## ordered ZnSe0.5S0.5 in Cm
optB86b-vdW+U results
remark: doubtful: it includes the strain energy of another functional's geometry
energy of mixing from ZnS and ZnSe in the P63mc structure: 6.133 meV/atom